Computed values

## unsupported 10-cation-layer (110) film of zinc-blende ZnO (space group F-43m), indexed with a = 4.5 Å, b = 4.5 Å, c = 4.5 Å, (2×2) slab, each surface with 6 adsorbed H2O per 58 Å²
r2SCAN on r2SCAN+rVV10 geometries results
remark: not checked against measurements; sensitive to the arrangement of H
magnitude of the difference between its faces' vacuum levels: 0.01 eV

## a free-standing (001) film of 2 cation layers cut from monoclinic (P21/c) Hf0.5Zr0.5O2, Hf and Zr in alternate planes, with 2 × (O replaced by 2 F) on each face per 27 Å² cell
r2SCAN on r2SCAN+rVV10 geometries results
remark: not checked against measurements
magnitude of the difference between its faces' vacuum levels: 0.06 eV

## a free-standing (-201) film of 6 cation layers cut from θ (C2/m) Al2O3, indexed on a 11.8 × 2.9 × 5.6 Å cell, 2×1 cell, with 4 H2O taken up on each face per 41 Å² cell
r2SCAN+rVV10 results
remark: not checked against measurements; some molecules are loosely bound and turn easily; sensitive to the arrangement of H
magnitude of the difference between its faces' vacuum levels: 0.00 eV
change in ionisation energy from the bare film (from the bulk band edge, mean of both faces): -1.30 eV

## isolated slab of 6 cation layers cleaved from bulk Fm-3m fluorite CeO2 parallel to (100), adsorbate density 1 HCl/29 Å² on each face
r2SCAN+rVV10 results
remark: not checked against measurements; sensitive to the arrangement of H
magnitude of the difference between its faces' vacuum levels: 0.00 eV
change in ionisation energy from the bare film (from the bulk band edge, mean of both faces): 0.65 eV

## antipolar Pbca HfO2 (210) slab in vacuum (3 cation layers), indices defined for lattice constants 10.0, 5.2, 5.0 Å, nothing adsorbed
r2SCAN+rVV10 results
remark: not checked against measurements; it may have no barrier to the lower form; only metastable
magnitude of the difference between its faces' vacuum levels: 0.27 eV

## a free-standing (110) film of 12 cation layers cut from anatase (I41/amd) TiO2, with 1 HF taken up on each face per 25 Å² cell
r2SCAN on r2SCAN+rVV10 geometries results
remark: not checked against measurements; sensitive to the arrangement of H
magnitude of the difference between its faces' vacuum levels: 0.01 eV

## a free-standing (010) film of 7 cation layers cut from β (C2/m) Ga2O3, indexed on a 12.2 × 3.0 × 5.8 Å cell, bare
r2SCAN+rVV10 results
remark: not checked against measurements
magnitude of the difference between its faces' vacuum levels: 0.00 eV